DFT results

bare Ru(0001) surface, (2,4-dimethylpentadienyl)(ethylcyclopentadienyl)ruthenium adsorbed on a full inhibitor layer of (dimethylamino)trimethylsilane (bound by SiMe3(NMe2) → SiC5H14N* + ½ H2; 1.9 per nm²), supercell area of 1.57 nm² by rev-vdW-DF2//r2SCAN+rVV10 (remark: not checked against measurements) → molecular adsorption energy (negative if bound) -0.61 eV
amorphous SiO2 with 4.1 OH per nm², H2 adsorbed on a full inhibitor layer of 1,2,4-triazole (bound by triazole + OH* → C2H2N3* + H2O; 3.4 per nm²), 1.45 nm² cell by optB88-vdW//r2SCAN+rVV10 (remark: r2SCAN+rVV10 missed its lab check on layers' densities and losses; one patch of a glass that a learned potential made; the slab has a lower form) → molecular adsorption energy (negative if bound) -0.15 eV
clean TiN(100), bis(ethylcyclopentadienyl)ruthenium adsorbed on a full inhibitor layer of hexafluoroacetylacetone (enol) (bound by Hhfac → C5HO2F6* + ½ H2; 2.8 per nm²), supercell area of 1.78 nm² by r2SCAN+rVV10 (remark: not checked against measurements; its electronic state is in doubt) → molecular adsorption energy (negative if bound) -0.64 eV
β-Si3N4(0001) with 6.0 OH/nm² and 6.0 NH/nm², bis(ethylcyclopentadienyl)ruthenium adsorbed on a full inhibitor layer of bis(dimethylamino)dimethylsilane (bound by SiMe2(NMe2)2 + H* → SiC4H12N* + C2H7N; 2.0 per nm²), less one molecule per cell,, supercell area of 1.50 nm² by r2SCAN+rVV10 (remark: not checked against measurements; the slab has a lower form) → molecular adsorption energy (negative if bound) -1.15 eV
bare Pt(111), MoO2Cl2 adsorbed, 1.07 nm² cell by r2SCAN+rVV10 (remark: its electronic state is in doubt; the adsorbed molecule has a nearly broken bond) → molecular adsorption energy (negative if bound) -1.71 eV
bare W(110), MoCl5 adsorbed on a full inhibitor layer of thiophene (bound by thiophene → C4H4S*; 2.7 per nm²), less one molecule per cell,, 1.48 nm² cell by r2SCAN+rVV10 (remark: not checked against measurements) → molecular adsorption energy (negative if bound) -4.51 eV
hydroxylated m-ZrO2(-111) with 4.5 bridging OH/nm², bis(ethylcyclopentadienyl)ruthenium adsorbed on a full inhibitor layer of butanethiol (bound by BuSH + OH* → C4H9S* + H2O; 3.0 per nm²), less one molecule per cell,, supercell area of 1.33 nm² by optB88-vdW//r2SCAN+rVV10 (remark: not checked against measurements; includes a rearrangement of the surface) → molecular adsorption energy (negative if bound) -1.34 eV
bare Cu(111) surface, H2O adsorbed on a full inhibitor layer of ethanethiol (bound by EtSH → C2H5S* + ½ H2; 6.1 per nm²), supercell area of 1.48 nm² by RPBE//r2SCAN+rVV10 (remark: r2SCAN+rVV10 missed its lab check on layers' densities and losses) → molecular adsorption energy (negative if bound) 0.06 eV
bare Mo(110) surface, MoCl5 adsorbed on a full inhibitor layer of bis(dimethylamino)dimethylsilane (bound by SiMe2(NMe2)2 → SiC6H17N2* + ½ H2; 2.0 per nm²), less one molecule per cell,, supercell area of 1.54 nm² by r2SCAN+rVV10 (remark: not checked against measurements; the inhibitors move aside, over an unknown barrier) → molecular adsorption energy (negative if bound) -6.86 eV
a-HfO2 (6.7 OH/nm²), HfI4 adsorbed on a full inhibitor layer of ethanol (bound by EtOH + OH* → C2H5O* + H2O; 5.9 per nm²), supercell area of 1.19 nm² by rev-vdW-DF2//r2SCAN+rVV10 (remark: not checked against measurements; one patch of a glass that a learned potential made) → molecular adsorption energy (negative if bound) -0.60 eV
a-Al2O3 (7.2 OH/nm²), tetrakis(dimethylamido)hafnium adsorbed on a full inhibitor layer of butylphosphonic acid (bound by BuPO3H2 + OH* → PC4H10O3* + H2O; 5.4 per nm²), less one molecule per cell,, supercell area of 1.11 nm² by ωB97M-V//r2SCAN+rVV10 (remark: not checked against measurements; one patch of a glass that a learned potential made; the reference layer relaxed to a lower form; the slab has a lower form) → molecular adsorption energy (negative if bound) -1.06 eV
Co(0001), with a full layer of H in fcc hollows, HfCl4 adsorbed, 0.84 nm² cell by optB88-vdW//r2SCAN+rVV10 (remark: not checked against measurements) → molecular adsorption energy (negative if bound) -0.56 eV